Computed values

1. B2CS [I-42d]: DFT (PBEsol) hole mass (harmonic mean over directions) 0.335 m_e, shear modulus (Hill average) 218.0 GPa, Young's modulus (Hill average) 492.7 GPa, elastic constant C11 461.4 GPa, elastic constant C12 83.54 GPa
2. Ba4PtP [P2/m], +1% biaxial strain in the (010) plane: HSE06 hybrid DFT density of states within about 0.2 eV of the Fermi level 0.528 states/eV per atom
3. SnCoMg2 [P6_3/mmc], under uniaxial strain of +1% in the [11-20] direction: r²SCAN+rVV10 density of states within about 0.2 eV of the Fermi level 0.560 states/eV per atom, energy relative to the unstrained cell 0.827 meV/atom, uniaxial stress, positive in tension 1.296 GPa
4. Sb2OSSe [C2/m]: r²SCAN+D3(BJ)-ATM formation energy -0.70 eV per atom
5. AlCuAuZr [F-43m], keeping the ZrNiCuAl lattice: r2SCAN meta-GGA (remark: without LO-TO splitting) highest zone-center phonon frequency 302 cm⁻¹
6. Al2CdGeN4 [I-42m], keeping the ZnAl2GeN4 lattice: r²SCANh calculated band gap 3.74 eV
7. SrCa3O4 [P-43m]: DFT (PBEsol) transverse speed of sound in a polycrystal 2.413 km/s, elastic Debye temperature 308.4 K
8. Ni2La2SiAs [P-6m2]: DFT (PBEsol) density of states within about 0.2 eV of the Fermi level 0.627 states/eV per atom, shear modulus (Hill average) 40.61 GPa, Young's modulus (Hill average) 107.8 GPa, elastic constant C11 164.9 GPa, elastic constant C12 97.76 GPa, elastic constant C13 68.89 GPa